DFT results

With DFT (r2SCAN), we obtain for Sr2InGa3Al4 (#115) a plasma energy ħω_p of 4.25 eV, an rms Fermi velocity ⟨v_F²⟩^(1/2) of 8.28 ×10⁵ m/s, an interconnect figure of merit ρλ of 24.9 ×10⁻¹⁶ Ω m², a lowest Drude plasma frequency of 1.65 eV, a largest principal value of ωp of 5.07 eV and a ρλ product along the best axis of 17.8 ×10⁻¹⁶ Ω m².
With DFT (r2SCAN), we obtain for Ca6AgGa2 (#136) a plasma energy ħω_p of 1.78 eV, an rms Fermi velocity ⟨v_F²⟩^(1/2) of 3.37 ×10⁵ m/s, an interconnect figure of merit ρλ of 54.7 ×10⁻¹⁶ Ω m², a lowest Drude plasma frequency of 1.33 eV, a largest principal value of ωp of 1.96 eV and a ρλ product along the best axis of 47.2 ×10⁻¹⁶ Ω m².
With DFT (r2SCAN), we obtain for Pt2Zn11 (#217) a plasma energy ħω_p of 4.69 eV, an rms Fermi velocity ⟨v_F²⟩^(1/2) of 11.6 ×10⁵ m/s and an interconnect figure of merit ρλ of 26.9 ×10⁻¹⁶ Ω m².
Calculations on Sc2Co3Ga9 (#15) with DFT (r2SCAN) yield a plasma energy ħω_p of 3.06 eV, an rms Fermi velocity ⟨v_F²⟩^(1/2) of 3.58 ×10⁵ m/s, an interconnect figure of merit ρλ of 20.5 ×10⁻¹⁶ Ω m², a lowest Drude plasma frequency of 2.37 eV, a largest principal value of ωp of 3.38 eV and a ρλ product along the best axis of 17.4 ×10⁻¹⁶ Ω m².
Calculations on NiRh4Cu (#123) with DFT (r2SCAN) yield a plasma energy ħω_p of 6.13 eV, an rms Fermi velocity ⟨v_F²⟩^(1/2) of 3.80 ×10⁵ m/s, an interconnect figure of merit ρλ of 5.53 ×10⁻¹⁶ Ω m², a lowest Drude plasma frequency of 5.42 eV, a largest principal value of ωp of 6.45 eV and a ρλ product along the best axis of 4.99 ×10⁻¹⁶ Ω m².
Calculations on BaY2AgAu2In3 (#38) with DFT (r2SCAN) yield a plasma energy ħω_p of 3.45 eV, an rms Fermi velocity ⟨v_F²⟩^(1/2) of 5.14 ×10⁵ m/s, an interconnect figure of merit ρλ of 22.1 ×10⁻¹⁶ Ω m², a lowest Drude plasma frequency of 2.47 eV, a largest principal value of ωp of 4.62 eV and a ρλ product along the best axis of 12.9 ×10⁻¹⁶ Ω m².
Calculations on Y2MgZn3 (#164) with DFT (r2SCAN) yield a plasma energy ħω_p of 3.16 eV, an rms Fermi velocity ⟨v_F²⟩^(1/2) of 3.82 ×10⁵ m/s, an interconnect figure of merit ρλ of 20.4 ×10⁻¹⁶ Ω m², a lowest Drude plasma frequency of 2.97 eV, a largest principal value of ωp of 3.52 eV and a ρλ product along the best axis of 17.1 ×10⁻¹⁶ Ω m².
Calculations on SrAu2GaGe (P4/nmm) with DFT (r2SCAN) yield a plasma energy ħω_p of 5.20 eV, an rms Fermi velocity ⟨v_F²⟩^(1/2) of 7.37 ×10⁵ m/s, an interconnect figure of merit ρλ of 14.3 ×10⁻¹⁶ Ω m², a lowest Drude plasma frequency of 4.83 eV, a largest principal value of ωp of 5.37 eV and a ρλ product along the best axis of 12.8 ×10⁻¹⁶ Ω m².